## Rb2SrZn3F12 [#166]
r²SCAN results
net magnetic moment μ: 0.11 μB/atom

## YCuMnTe3 [#63]
r2SCAN+rVV10 results
hole DOS mass mdh: 1.6 mₑ
valence-band effective DOS at 300 K: 5.3e+19 cm^-3
E(VB) − E(VB−1) in the spin channel of the valence-band maximum: 0.01 eV

## Sr3Ag4In4 [#71]
r²SCAN results
E_f: -0.39 eV per atom

## Gd3CuAl3Ge2 [#189]
r²SCAN results
ρλ along the worst axis: 31.5 ×10⁻¹⁶ Ω m²

## LaZr2Pt2 [I4/mmm]
r²SCAN results
ρλ along the worst axis: 15.9 ×10⁻¹⁶ Ω m²

## Hf2Ni2Rh4B [#139]
r²SCAN results
magnitude of the B quadrupole coupling constant: 0.211 MHz
highest B NQR frequency: 0.105 MHz

## Tl4As [#125]
r2SCAN+rVV10 results
electric field gradient (EFG) Vzz at thallium nuclei: 6.18 ×10²¹ V/m²
ηQ(Tl): 0.35
electric field gradient (EFG) Vzz at arsenic nuclei: -2.20 ×10²¹ V/m²
ηQ(As): 0.00
magnitude of the As quadrupole coupling constant: 16.6 MHz
highest As NQR frequency: 8.28 MHz

## Y6RuBi2 [#189]
r2SCAN+rVV10 results
per-atom electron population of the occupied Bi(6p) states: 3.8
occupied Bi 6p band centre relative to EF: -2.98 eV

## TiCrCu4Al2 [#123]
r²SCAN results
Fermi-level density of states: 0.33 per eV per atom

## C6H6CuN8O4 [#14]
r2SCAN+rVV10 results
ratio of bulk to shear moduli (K/G): 2.10
longitudinal elastic wave velocity (vl): 4.04 km s⁻¹
transverse acoustic velocity: 2.18 km s⁻¹
average sound speed v_avg: 2.44 km s⁻¹
ΘD: 338 K
minimum lattice thermal conductivity: 1.0 W/(m K)

## Ti2Pd8Ge [#71]
r²SCAN results
unscreened Drude plasma frequency ħω_p: 2.42 eV
minimum Drude plasma frequency over polarization directions: 1.64 eV
energy of the lowest-lying plasmon: 22.62 eV
αs (opaque sample): 41 %
light transmittance τv of a 10 nm layer: 13 %
width of the hyperbolic region: 0.00 eV

## HfTiMn [Amm2]
r²SCAN results
per-atom electron population of the occupied Hf(5d) states: 3.1
occupied Hf 5d band centre relative to EF: -1.44 eV
per-atom electron population of the occupied Ti(3d) states: 3.0
occupied Ti 3d band centre relative to EF: -1.17 eV
per-atom electron population of the occupied Mn(3d) states: 5.7
occupied Mn 3d band centre relative to EF: -2.53 eV